Calculated properties

Formula & Symmetry & Case & Functional & Result \\
\hline
RhRu4 & #166 & at the lattice parameters of RhCo4 & WC & density of states within about 0.2 eV of the Fermi energy 0.827 states/eV per atom \\
CoNiSi4 & R-3m & +4.5% uniaxial strain along [0001], other dimensions held & LDA & density of states within about 0.2 eV of the Fermi energy 0.207 states/eV per atom \\
CdS2Sn & #123 & - & optB86b-vdW & density of states within about 0.2 eV of the Fermi energy 0.180 states/eV per atom; average vF 6.716 10⁵ m/s \\
ordered Ge0.2Si0.8C & #8 & (100) in-plane biaxial strain of +3% & r2SCAN & density of states within about 0.2 eV of the Fermi energy 0.075 states/eV per atom; mean in-plane normal stress in the tension-positive convention 9.598 GPa \\
ordered W0.5Mo0.5 & #12 & +1% [010] uniaxial strain & PBEsol & density of states within about 0.2 eV of the Fermi energy 0.542 states/eV per atom; E_strained − E_unstrained 1.721 meV per atom; stress along the uniaxial loading direction (positive for tension) 3.590 GPa \\
AuCdSn2 & #187 & - & PBE & density of states within about 0.2 eV of the Fermi energy 0.475 states/eV per atom \\
MoReS4 & - & sheet & PW91 & density of states within about 0.2 eV of the Fermi energy 0.558 states/eV per atom \\
CSi & #187 & - & r2SCAN & density of states within about 0.2 eV of the Fermi energy 0.261 states/eV per atom; average vF 11.43 10⁵ m/s \\